## o-hafnium oxide (Pca2$_{1}$), Ta dopant on a Hf site neighboring a Sc dopant on a Hf site, charge +1, spin 1/2, about C1 symmetry, nucleus: Ta with 7 O at 1.89 to 2.21 Å, part of the defect, 3.48 Å from the atom with the most spin
hybrid DFT (HSE06) results
remark: the electron may be partly the host's own
spin density integrated over the atom's Voronoi cell: -0.001 electrons
atomic d spin population ρ$_{d}$ (PAW sphere): -0.001 electrons

## 4H-silicon carbide, vanadium dopant on a Si site neighboring a S dopant on a C site, 4H polytype, charge +2, spin 1/2, on the quasi-cubic site of C and the quasi-cubic site of Si, about Cs symmetry, nucleus: C with 4 Si at 1.86 to 1.89 Å, 4.01 Å from the atom with the most spin, mean of 2 alike
r²SCAN on HSE06 geometries results
spin density integrated over the atom's Voronoi cell: 0.010 electrons